Simulation summary

Formula & Space group & System & Functional & Remark & Result \\
\hline
Au8MnCu3 & #12 & - & HISS & - & net magnetization 0.4 Bohr magnetons per atom \\
SrMgAgBi & #216 & - & PET-OMAD-S (machine-learned potential) & without LO-TO splitting & highest Γ-point phonon frequency 147 cm-1 \\
GaScIn2N4 & C2/m & - & r2SCAN & without LO-TO splitting & highest Γ-point phonon frequency 619 cm-1 \\
MgCoO2 & #123 & - & SOGGA & not the ground state & D(E) averaged from about 0.2 eV below to about 0.2 eV above EF 0.994 states/eV per atom; average vF 1.673 10⁵ m/s; spin polarization near the Fermi level -68.52 %; largest local magnetic moment (spin contribution) 2.044 Bohr magnetons \\
LaAgAu2 & #139 & lattice parameters set to LaRhAu2 values & PBEsol & - & D(E) averaged from about 0.2 eV below to about 0.2 eV above EF 0.654 states/eV per atom; average vF 4.645 10⁵ m/s \\
SrVO2 & #12 & - & PBEsol & doubtful: the gap is so narrow that the bands may be inverted & hole conductivity effective mass (directional harmonic mean) 1.828 m0 \\
Hf3NbC4 & #123 & - & HSE06 & - & volume 12 Å3/atom \\
Hg2Cd3S2Te3 & #44 & - & HISS & - & average electron effective mass 0.09 m0 \\
KAgO2 & #15 & - & r2SCAN & without LO-TO splitting & highest Γ-point phonon frequency 596 cm-1 \\
SrCuF4 & I4/mcm & - & HSEsol & - & net magnetization 0.2 Bohr magnetons per atom \\
CaIrCoSi2 & I-4m2 & - & PBEsol & - & calculated bandgap energy 0.0 eV \\
RbBaHgBi & #216 & lattice parameters set to KBaHgBi values & HSEsol & - & calculated bandgap energy 1.0 eV \\
aluminium sulfide & #109 & - & r2SCAN & doubtful: two programs disagree under PBEsol & κl,avg (300 K) 8.181 W/m·K; lattice thermal conductivity perpendicular to the c axis at 300 K 8.447 W/m·K; Tr(κL)/3 at 300 K with zero isotopic mass variance 8.224 W/m·K \\
In2ZrF6 & #164 & - & LDA & without LO-TO splitting & highest Γ-point phonon frequency 576 cm-1 \\
Sr3Sc2O5Se & P4/mmm & - & N12 & - & G_Hill 23.63 GPa; polycrystalline Young's modulus (Hill) 65.46 GPa; c11 178.6 GPa; c12 101.3 GPa; c13 48.39 GPa \\
Hf3Se4Te2 & #12 & - & LDA & doubtful: it includes the strain energy of another functional's geometry & ΔHf -1.1 eV per atom \\